LaH2Br (R-3m) was studied in vdW-DF, where its electron effective mass equals 3.69 m_e.
Within vdW-DF-cx, MnIr4Ge6 (I-42m) (remark: not the ground state; doubtful: it includes the strain energy of another functional's geometry) is found to have a formation energy of -0.2 eV/atom.
Within HSE06, Fe2Al3Sn (Fd-3m) is found to have a calculated band gap of 0.0 eV.
Within LAK, Pb5S2SeTe2 (I4mm) (at 2 GPa) is found to have a calculated band gap of 0.7 eV.